Compound	Symmetry	System	Method	Remark	Result
4H-silicon carbide	P6<sub>3</sub>mc	Ti on the Si site next to a F interstitial, 4H polytype, charge 0, spin 1/2, on the quasi-cubic site of Si, about Cs symmetry, nucleus: F with 1 C at 1.43 Å and 1 Ti at 1.87 Å, part of the defect, 1.87 Å from the atom with the most spin	PBEsol on HSE06 geometries	this charge is never the stable one	net spin on the atom (in its Voronoi cell) 0.013 electrons
amorphous HfO<sub>2</sub> film on amorphous InGaZn<sub>4</sub>O<sub>7</sub>	-	Zn atom (bonded to 3 O at 1.86 to 1.91 Å; 2.9 Å from the defect's centre; 5.9 Å into the amorphous InGaZn4O7 from the interface) at an O vacancy (charge +2; 5.5 Å into the amorphous InGaZn4O7 from the interface) in a stack	HSE06 ΔSCF	atoms' shifts narrowly missed their lab check; one small model of the interface; includes a wider rearrangement of the stack	core-level Zn 2p binding-energy shift (relative to the same atom without the defect) 1.37 eV
atomic H adsorbed on Co/Si-terminated CoSi(100) precovered with 1.3 iPr-amd per nm²	-	1.56 nm² cell, iPr-amd: N,N'-diisopropylacetamidinate	rev-vdW-DF2	-	net Bader charge on the adsorbate -0.46 e; work function change on adsorption 0.00 eV; highest harmonic wavenumber of the adsorbate 1403 cm-1
titanium aluminide (TiAl)	P4/mmm	unsupported (111) film with a thickness of 1.39 nm, made, orientations relative to the four-atom cell axes, thickness of 6 atomic planes, conduction along [1-10] at 300 K	PBEsol on rescaled r²SCAN geometries	not checked against measurements; a lower magnetic state may have been missed	ballistic conductance per width 10.2 G₀/nm; ballistic conductance per cross-sectional area 0.570 ×10¹⁵ S/m²; ratio to the bulk's ballistic conductance per area 0.643; ratio to the bulk's conductivity (at the same constant relaxation time) 0.435; share of the ballistic conductance in the majority spin channel 44 %
diffusion of the pair of substitutional B and a vacancy on Si sites along the coincidence interface of C54 TiSi2(001) with Si-terminated 3C-SiC(111)	-	surface cells 3:7, twist θ = 10.7°, ε(SiC) = 1.6% and 1%, a < b < c	RPBE	the same calculation in r2SCAN missed its lab check; an idealized interface	migration barrier (along [110]) 1.72 eV; migration barrier (in the plane, perpendicular to [110]) 1.72 eV; migration barrier in the easiest direction minus the bulk's 0.85 eV; migration barrier in the easiest direction minus the bulk's, plus the segregation energy -1.81 eV
Cu at the Σ9 (114)[1-10] symmetric tilt grain boundary in bcc W	-	substituting for W, 2.35 solute atoms per nm²	LAK + Landauer transport	the same calculation in r2SCAN missed its lab check on pure metals' clean boundaries; the functionals differ widely on the added resistance; may not be converged	specific resistance added to the clean boundary's -0.040 fΩ m²; specific resistance 1.50 fΩ m²; mean electron reflection probability 53.5 %; Landauer conductance per area 0.3562 ×10¹⁵ S/m²
alpha-quartz SiO2	P3221	Ga on Si's site next to interstitial Li, charge +1, spin 1/2, about C1 symmetry, nucleus: O with 1 Si at 1.70 Å and 1 Ga at 1.93 Å, with the most spin	DD-PBE0 on HSE06 geometries	HSE06, which gave the structure, may spread the hole too far	isotropic ¹⁷O hyperfine coupling a -66.1 MHz; axial ¹⁷O hyperfine coupling b (A∥ = a + 2b) -137 MHz; quadrupole coupling eQVzz/h of ¹⁷O -14.8 MHz; net spin on the atom (in its Voronoi cell) 0.916 electrons
reaction Al(CH3CH(CH2)CH3)(dmap)* → Al(CH3CH(CH2)CH3)* + dmap* on Al/Cu-terminated η2-CuAl(001) (axes b < c < a)	-	dmap: 1-dimethylamino-2-propoxide	harmonic transition-state theory on r²SCAN+rVV10//rev-vdW-DF2	the same calculation in rev-vdW-DF2 missed its lab check on barriers; DFT didn't follow the whole path	log10 of the forward rate constant in s⁻¹ (200 °C) -3.6; log10 of the forward rate constant in s⁻¹ (300 °C) -0.7; log10 of the forward rate constant in s⁻¹ (400 °C) 1.4; log10 of the backward rate constant in s⁻¹ (300 °C, per site at unit coverages) 4.6
bare Al(111) surface	-	ordered monolayer of the alkyne C12H5F17 (R-C≡CH → RCC* + ½ H2, R = 1H,1H,2H,2H-perfluorodecyl), surface density 2.9 molecules per nm², 1 in each cell	r²SCAN+rVV10 on rev-vdW-DF2 geometries	this kind of calculation missed its lab check; such changes were mostly too negative; a thicker slab binds a little more weakly	change in work function on coating 0.29 eV
Co_i in amorphous AlN	-	total cell charge -1, mean over cells of the lowest-energy site	DFT (r2SCAN)	a learned potential made the glass	Bader charge of Co -0.72 e; net spin moment 1.3 μB
pristine GaN (10-10) facet	-	surface Ga atom (bonded to 3 N, and to N of the adsorbate; level with the adsorbate-free surface's top heavy atom; Ga-N 1.87 to 1.96 Å, Ga-adsorbate N 2.01 Å) beside intact adsorbed Ti(NMe2)4, coverage = 1.01/nm2	HSE06 ΔSCF on r²SCAN+rVV10 geometries	its lab check passed, but had no case like this; partly dissociated, with a bond stretched by over 18%; its calibration, in a metal, may not carry over	core-level Ga 2p3/2 binding energy (from the vacuum level of the adsorbate-free surface, calibrated to one measured line) 1121.48 eV
amorphous GaZnO_x (Ga/Zn = 5/1)	-	O atom (bonded to 3 Ga at 1.85 to 1.87 Å), no defects, quench #6	LAK on r²SCAN geometries	such values missed their lab check; a learned potential made the glass	quadrupole coupling C_Q of ¹⁷O 4.28 MHz
InAl<sub>3</sub>P<sub>4</sub>	P-43m	Sb on the Al site, ordered alloy	hybrid DFT (HSE06)	-	zero phonon line (electron capture at charge +2) 1.24 eV; relaxation energy (electron capture at charge +2) 0.30 eV; mean phonon energy (electron capture at charge +2) 41 meV; lower bound on the Huang Rhys factor (electron capture at charge +2) 7.4; classical barrier to nonradiative capture (electron capture at charge +2) 0.73 eV; emission peak if radiative (electron capture at charge +2) 0.94 eV
gaseous Cr(C12H15N)(CO)3 (C12H15N has SMILES C=CCN1CC(C)c2ccccc21)	-	from the crystalline phase in P21/c with Z<sub>prim</sub> = 4	rev-vdW-DF2	a free molecule wasn't fully relaxed	dipole moment 6.86 D; mean Cr-C bond length 2.099 Å
(-111) face of β-ZrF<sub>4</sub>	-	reaction Zr(NH3)2* + 4 F* → Zr vacancy + ZrF4(NH3)2(g) at a top Zr atom (originally bonded to 6 F), cell area 1.80 nm²	HSE06-D3(BJ)//r²SCAN+rVV10	not checked against measurements; a state may be metastable	desorption energy of the etch product 2.71 eV
hydroxylated (0001) surface of wurtzite ZnO with 5.6 bridging OH groups per nm²	-	Hf atom (bonded to 3 N and C, and to 2 O of the surface) of intact adsorbed HfCp(NMe2)3, coverage = 0.92/nm2	HSE06 ΔSCF on r²SCAN+rVV10 geometries	not checked against measurements; the slab has an unscreened polarization field; partly dissociated, with a bond stretched by over 18%; a bond of the surface opens; less sure for a transition metal in a compound	core-level Hf 4f7/2 binding-energy shift (relative to Hf bonded to 3 N and 5 C in gaseous HfCp(NMe2)3) -2.28 eV
aluminum arsenide (AlAs)	F-43m	fully relaxed (110)[1-10] shear deformation	DFT (r2SCAN)	-	distance between the Al-As neighbours that the load stretches most (at 38.5% shear strain) 2.498 Å; distance between the Al-As neighbours that the load stretches most (at 42% shear strain) 2.503 Å; distance between the Al-As neighbours that the load stretches most (at 45.5% shear strain) 2.509 Å; distance between the Al-As neighbours that the load stretches most (at 49% shear strain) 2.514 Å; distance between the Al-As neighbours that the load stretches most (at 52.5% shear strain) 2.519 Å
hafnium silicate (HfSiO<sub>4</sub>)	I4<sub>1</sub>/amd	Al on the Si site next to a H interstitial, charge -1, spin 1/2, about C1 symmetry, nucleus: O with 1 Al at 1.75 Å, 1 H at 1.90 Å and 2 Hf at 2.04 to 2.20 Å, 1.9 Å from the atom with the most spin	r²SCAN on HSE06 geometries	this charge is never the stable one	quadrupole coupling eQVzz/h of ¹⁷O 0.76 MHz; net spin on the atom (in its Voronoi cell) 0.122 electrons
diamond cubic Si	Fd-3m	Se on Si's site next to interstitial H, charge 0, spin 1/2, about C3v symmetry, nucleus: Si with 3 Si at 2.34 to 2.35 Å and 1 Se at 2.45 Å, with the most spin, mean of 3 alike	r²SCAN on HSE06 geometries	the cell is far too small for this state; the isotropic part lacks core polarization	isotropic ²⁹Si hyperfine coupling a -27.2 MHz; axial ²⁹Si hyperfine coupling b (A∥ = a + 2b) -8.29 MHz
pentamolybdenum trisilicide (Mo<sub>5</sub>Si<sub>3</sub>)	I4/mcm	W<sub>5</sub>Si<sub>3</sub>-type, uniaxial tension along [001], other stress components relaxed	DFT (r2SCAN)	past the first instability in r2SCAN	lowest phonon frequency (over a small supercell's wavevectors without the translations, negative if imaginary, at 10% tensile strain) -0.50 THz; lowest phonon frequency (over a small supercell's wavevectors without the translations, negative if imaginary, at 12.5% tensile strain) -2.27 THz; lowest phonon frequency (over a small supercell's wavevectors without the translations, negative if imaginary, at 15% tensile strain) -2.96 THz; lowest phonon frequency (over a small supercell's wavevectors without the translations, negative if imaginary, at 17.5% tensile strain) -3.35 THz; lowest phonon frequency (over a small supercell's wavevectors without the translations, negative if imaginary, at 27.5% tensile strain) -3.93 THz
RuO<sub>3</sub> adsorbed on the Al/Ru termination of RuAl(110)	-	-	rev-vdW-DF2	some starts fell apart, so it may be short-lived	zero-point energy change on adsorption 0.02 eV; net Bader charge on the adsorbate -2.37 e; work function change on adsorption (one adsorbate per 1.01 nm²) 0.34 eV; highest harmonic wavenumber of the adsorbate 935 cm-1
polar orthorhombic (Pca21) HfO<sub>2</sub> with Gd on 6.25% of the cation sites and compensating vacancies on 1.56% of the O sites	-	(001) film, +3% biaxial strain, Hf<sub>30</sub>Gd<sub>2</sub>O<sub>63</sub> SQS cell, homogeneous polarization switching via Pbcm with O crossing the cation planes	DFT (PBEsol)	the same calculation in r2SCAN+rVV10 missed its lab check; real films switch at far lower fields	intrinsic coercive field from the path's steepest slope (forward) 16.9 MV/cm; intrinsic coercive field from the path's steepest slope (backward) 16.4 MV/cm
zinc-blende indium phosphide	F-43m	Si on the In site next to an In vacancy, charge -1, C1 symmetry, local vibrational mode: the 5th highest of 7, mostly of atoms other than the defect's Si, in a phonon gap	DFT (r2SCAN)	-	share of the mode's kinetic energy (on a P 2.25 Å from the defect's Si) 0.54; share of the mode's kinetic energy (on a P 2.32 Å from the defect's Si) 0.07; share of the mode's kinetic energy (on the defect's Si) 0.07; share of the mode's kinetic energy (on a nearby In) 0.07; share of the mode's kinetic energy (on a P 2.34 Å from the defect's Si, the higher in share of 2 such) 0.05; share of the mode's kinetic energy (on a P 2.34 Å from the defect's Si, the lower in share of 2 such) 0.05
chd adsorbed on Mo(110) precovered with 8.0 Cl per nm²	-	1.12 nm² cell, chd: 1,3-cyclohexadiene	rev-vdW-DF2	this method missed its lab check on clean surfaces	adsorption energy (negative if bound) -0.39 eV